r²SCAN predicts that RuGe2 (C2/m) has an elastic constant (C46) of 15.7 GPa.